At the LDA on r2SCAN+rVV10 geometries level, a freestanding nanosheet of polar Pmn2_1-phase HfO2 with (011) faces and 5 cation layers (indexed on a 3.4 × 5.1 × 3.8 Å cell, with 4 H2O taken up on each face per 43 Å² cell, faces named by its polarization as cut) (remark: not checked against measurements; the film left that phase as it relaxed, and what it became depends on the search; some molecules are loosely bound and turn easily; sensitive to the arrangement of H) shows a vacuum level (VL) offset of the +P face with respect to the −P face of 0.92 eV.

At the LDA on r2SCAN+rVV10 geometries level, a slab model of the orthorhombic Pca21 Hf0.5Zr0.5O2 (001) surface (free-standing, 2 cation layers) (spontaneous polarization along c, Hf/Zr/Hf/Zr plane sequence, 1 OH⁻/26 Å² added to the + face, 1 H⁺/26 Å² to the − face) (remark: not checked against measurements; it may have no barrier to the lower form; sensitive to the arrangement of H; only metastable) shows a vacuum level (VL) offset of the +P face with respect to the −P face of 0.43 eV.

At the r2SCAN+rVV10 level, a slab model of the orthorhombic Pca21 ZrO2 (001) surface (free-standing, 6 cation layers) (1 HCl added per 27 Å² cell on each of the two surfaces, polar c axis, (+) and (−) faces those of the as-cut slab) (remark: not checked against measurements; the film left that phase as it relaxed, and what it became depends on the search; sensitive to the arrangement of H) shows a vacuum level (VL) offset of the +P face with respect to the −P face of -0.26 eV.